Calculated properties

La2Pb2SO3Cl2 (Pm) by r2SCAN+rVV10 (remark: doubtful: the cell and its end members may not have kept one structure) → excess enthalpy over a mechanical mixture of P21/m LaPbO<sub>2</sub>Cl and P21/m LaPbS<sub>2</sub>Cl 79.93 meV atom⁻¹
La2Pb2S3OCl2 (Pm) by DFT (PBEsol) (remark: doubtful: the cell and its end members may not have kept one structure) → excess enthalpy over a mechanical mixture of P21/m LaPbO<sub>2</sub>Cl and P21/m LaPbS<sub>2</sub>Cl 15.22 meV atom⁻¹